First-principles data

* TiO2 (space group P3221): PBEsol Voigt–Reuss–Hill shear modulus 13.03 GPa, Young's modulus E in the Hill approximation 34.86 GPa, ΔE relative to C2/c -0.81 meV per atom, νH 0.337, isotropic aggregate VP 4.855 km/s [measured: TiO2 (phase not stated): shear modulus 111 GPa, Poisson's ratio 0.28 (polycrystal, 298 K); TiO2 (rutile, P42/mnm): Young's modulus 290 GPa, longitudinal speed of sound 9.253 km/s (single crystal, 298 K, Hill average from single-crystal constants, ultrasonic pulse)]
* Cu2AuAg (space group Pmm2): PBEsol near-Fermi-level density of states (DOS, window half-width ≈ 0.2 eV) 0.283 states/eV per atom
* wurtzite GaSb (space group P63mc), +2.4% uniaxial strain along [11-20], other dimensions held: r2SCAN ΔE vs. the undeformed cell 4.875 meV per atom, longitudinal stress in uniaxial tension (+) or compression (−) 2.298 GPa
* In3SbS3 (space group R3c): HSE06@PBE calculated lowest direct band-gap energy E_dir 1.552 eV
* GeBi2Te4, 2D sheet, +1% biaxial strain in its plane: PBEsol (remark: without LO-TO splitting) maximum zone-center phonon frequency (no LO-TO splitting) 175 cm^-1
* SnMoS2Se2 (space group P3m1): r²SCAN+rVV10 volume per atom 21.6 A^3/atom
* Cs3ClBr2 (space group P-6m2): PBEsol+D3(BJ) incompressibility 15 GPa
* KBiHf2O6 (space group Amm2): PW91 calculated lowest direct band-gap energy E_dir 3.981 eV
* Cd3CoMn8O16 (space group C222): PBE+U maximum atom-resolved spin moment 3.880 Bohr magnetons
* ScCu2InO4 (space group P-3m1), +2% biaxial strain in the (0001) plane: GW (G0W0 from PBE) calculated Eg 1.79 eV
* ordered GeS0.25Se0.75 (space group Cm): rev-vdW-DF2 (remark: doubtful: the k-points may have missed a band edge, or a crossing of bands) hole effective mass (harmonic mean over directions) 2.700 m_0
* Sn2ZnO3, 2D sheet: PBEsol ionisation energy 5.22 eV
* Hf8C3N3 (space group C2/m), -2% biaxial strain in the (001) plane: r2SCAN volume per atom 13.3 A^3/atom
* ordered In0.25Sc0.5Al0.25N (space group P-4m2), +0.75% biaxial strain in the (001) plane: PBEsol out-of-plane strain ε⊥ for the (001) orientation -1.262 %
* Pb7S4Se3 (space group R-3m), R-3m order with 29% unlike pairs: PBE formation energy -0.56 eV atom⁻¹
* HgCuMgO3 (space group Pmm2), at 12 GPa: AM05 near-Fermi-level density of states (DOS, window half-width ≈ 0.4 eV) 0.414 states/eV per atom